First-principles data

monoclinic barium lead carbide Ba₄PbC₃ (C2/m) by r2SCAN meta-GGA → K0 33 GPa
monoclinic copper vanadium oxide Cu₂VO₅ (C2/m) by r2SCAN meta-GGA → net magnetic moment μ 0.00 μB per atom
rhombohedral zirconium niobium oxide ZrNb₂O₅ (R-3) by r2SCAN meta-GGA → energy above the lowest-energy combination of other phases 77 meV per atom, cohesive energy 7.04 eV/atom
orthorhombic Cs₂(O₃)₂(O₂)Cl₂ (Cmmm) by HSE06 hybrid DFT → computed minimum direct energy gap 1.49 eV, computed E_gap with SO coupling 1.47 eV
triclinic silver niobium oxide Ag₂NbO₃ (P-1) by r2SCAN meta-GGA → ρ 6.74 g/cm³, energy above the lowest-energy combination of other phases 15 meV per atom, cohesive energy 5.18 eV/atom, density of states at the Fermi level 0.04 per eV per atom
rhombohedral Zr₄Ta₂Mn₇ intermetallic (R-3m) by r2SCAN meta-GGA → K0 98 GPa
GaTaO2 (Pmma) by r2SCAN meta-GGA → ρ 7.90 g/cm³, energy above the lowest-energy combination of other phases 58 meV per atom, cohesive energy 6.27 eV/atom, density of states at the Fermi level 0.12 per eV per atom
rhombohedral NaAl₂Sb₂O₆F (R32) by HSE06 hybrid DFT → computed energy gap 4.21 eV
monoclinic zirconium carbide Zr₅C₃ (P2₁/m) by r2SCAN meta-GGA → computed energy gap 0.00 eV
rhombohedral gadolinium tin oxide Gd₂SnO₅ (R3m) by r2SCAN+rVV10 → volume per atom 13.4 Å3/atom
K2Mg2Al2(OH)F11 (P212121), (110) surface by r2SCAN meta-GGA → surface formation energy 0.65 J/m²
tetragonal BaTiO₃ (210) surface by r2SCAN meta-GGA → surface formation energy 0.98 J/m²
NaCa2CuS3 (R3m) by r2SCAN meta-GGA → ρ 2.87 g/cm³, energy above the lowest-energy combination of other phases 75 meV per atom, cohesive energy 4.25 eV/atom
monoclinic copper cadmium oxide Cu₂Cd₃O₅ (P2₁/c) by r2SCAN+U → shear elastic modulus 50 GPa, elastic modulus 134 GPa
Zr3Co3GaSi2 (Pnma), (121) surface by r2SCAN meta-GGA → surface formation energy 2.17 J/m²
monoclinic Sc₂SeS₂ (C2/c) by r2SCAN+rVV10 → net magnetic moment μ 0.00 μB per atom
trigonal gallium tin antimonide GaSn₂Sb (11-20) surface (P3m1) by r2SCAN+rVV10 → ionization potential 4.56 eV
SrGa2Sn3 (Cmcm) by r2SCAN meta-GGA → net magnetic moment μ 0.00 μB per atom
monoclinic Mg₂Ge₃O₈ (C2/m) by AFQMC on the volume (against r2SCAN) → AFQMC volume correction 0.1 %
monoclinic barium samarium magnesium nitride Ba₂SmMgN₃ (Cm) by r2SCAN meta-GGA → enthalpy of formation -0.92 eV/atom
trigonal ScMnInBi₃ intermetallic (P3m1) by r2SCAN+rVV10 → ρ 8.59 g/cm³, energy above the lowest-energy combination of other phases 35 meV per atom, cohesive energy 3.28 eV/atom, density of states at the Fermi level 0.37 per eV per atom
cubic MgAgIn₃Bi₄ intermetallic (P-43m) by r2SCAN+rVV10 → net magnetic moment μ 0.00 μB per atom
hexagonal strontium cobalt ruthenium silicide Sr₆CoRuSi (P6₃/mmc) by r2SCAN meta-GGA → enthalpy of formation -0.10 eV/atom
Li4Mn(PO4)P (P-421m), (001) surface by r2SCAN meta-GGA (remark: may be polar) → surface formation energy 1.41 J/m²